Task: estimate the TASK result for H interstitial (H_i) near the interface, nitrided SiO2 on 4H-SiC polar faces (1.2 Å into the amorphous SiO2 from interface 2, the C face, (000-1), of 4H-SiC against nitrided SiO2, bonded to 1 N at charge +1, bonded to 1 O at charge -1) (remark: one site in one model; a metastable level in HSE06; the H stays a proton, with its electrons on the stack's own atoms; the same calculation in HSE06 missed its lab check).
Answer: (0/-1) charge transition level above the VBM of 4H-SiC 1.49 eV